Ir on Pd's site in amorphous Pd78Cu6Si16, mean over sites by RPBE on r2SCAN geometries (remark: not checked against measurements; a learned potential made the glass; sites were chosen for an easy hop of the host's atom) => binding energy to a neighbouring Pd vacancy (positive if they attract) -0.06 eV, barrier to hop into a neighbouring Pd vacancy 0.45 eV